First-principles data

Zr on Sc's site next to Zr on Sc's site in cubic Sc2O3 (Ia-3) (in its lowest form at each charge) was studied in r2SCAN (remark: the supercell may bias an open shell's anisotropy; not checked against measurements), where its lowest diagonal component of the elastic dipole tensor in its principal axes, for charge state -1 and a Fermi level at the valence band edge (positive if it swells the crystal) equals 7.2 eV, its elastic dipole tensor, middle principal component, q = -1, EF at VBM, positive if the defect expands the lattice equals 10.1 eV and its highest elastic dipole principal value for the defect with charge -1, Fermi level at the top of the valence band (expansion positive) equals 12.3 eV.